Simulation summary

compound & symmetry & theory & remark & enthalpy of mixing ΔH$_{mix}$ from the R$\bar{3}$m end members KLaTe$_2$ and KYTe$_2$ [meV per atom] \\
\hline
K$_3$La$_2$Te$_6$Y & No. 12 & HSEsol & doubtful: it includes the strain energy of another functional's geometry & 4.349 \\